Crystal, Space group, System, Method, Remark, Result
SrRh2SiGe, "I4mm, No. 107", "neutral V(Ge), supercell of 25 atoms", HSE06, -, electronic density of states near the Fermi level (within about 0.4 eV) 0.302 states/eV per atom
RuCoAl, "F-43m, No. 216", "neutral V(Ru), supercell of 24 atoms", HSE06, -, electronic density of states near the Fermi level (within about 0.4 eV) 0.372 states/eV per atom; spin polarisation near the Fermi level -2.03 %; M_tot per cell 21.54 Bohr magnetons; largest single-site spin moment (m_max) 2.279 Bohr magnetons
C40 NbSi2, P6422, "Cr substituting for Nb, 16.7% Cr", r2SCAN+rVV10, -, electronic density of states near the Fermi level (within about 0.4 eV) 0.343 states/eV per atom
VMo2NbSe8, "P-6m2, No. 187", "Cl(Se) (site 4 of 4), 1 in every 24 substituted", HSE06+D3(BJ), "doubtful: the cells may be in different spin or electronic states, so their differences needn't come from the stated change", electronic density of states near the Fermi level (within about 0.4 eV) 0.158 states/eV per atom; spin polarisation near the Fermi level -0.86 %; M_tot per cell 3.306 Bohr magnetons
Pd6CuGa, "P4/mmm, No. 123", "neutral N(i), supercell of 32 atoms", PBEsol, "doubtful: the cells may differ in a second way, such as a distortion that only some of them made, so their differences needn't come from the stated change", electronic density of states near the Fermi level (within about 0.4 eV) 0.850 states/eV per atom
Zr3TiIn3Se8, "R-3m, No. 166", "neutral V(In), supercell of 30 atoms", PBEsol, -, electronic density of states near the Fermi level (within about 0.4 eV) 0.494 states/eV per atom
HfTiNbN3, "P3m1, No. 156", "B(N) (next to 3 Hf and 3 Nb), 1 in every 27 substituted", HSE12s, doubtful: the result may have an error that comes from the set-up or the analysis, electronic density of states near the Fermi level (within about 0.4 eV) 0.282 states/eV per atom
TaTi2SiC4, "P3m1, No. 156", "B(C) (next to 3 Si and 1 Ta), 1 in every 16 substituted", PBEsol, -, electronic density of states near the Fermi level (within about 0.4 eV) 0.242 states/eV per atom